the reaction Ru(C2H5)* + H* → Ru* + C2H6* on Ru(0001)
functional: harmonic transition-state theory on r2SCAN+rVV10//rev-vdW-DF2
remark: the same calculation in rev-vdW-DF2 missed its lab check on barriers; only an estimate, as no saddle converged
log10 of the forward rate coefficient in s⁻¹ per surface site at 200 °C, for unit coverages of the reactants: 3.9
log10 of the forward rate coefficient in s⁻¹ per surface site at 300 °C, for unit coverages of the reactants: 5.6
log10 of the forward rate coefficient in s⁻¹ per surface site at 400 °C, for unit coverages of the reactants: 6.9
log₁₀(k_−1/s⁻¹), reverse step, per site with θ = 1 for each reacting adsorbate, T = 300 °C: 10.0

gas-phase dissociative electron attachment e⁻ + GaMe2(NH2) → GaMe(NH2)⁻ + CH3
functional: ωB97M-V//ωB97X-D3(BJ)
remark: not checked against measurements
reaction threshold energy from thermochemistry at 0 K: 2.12 eV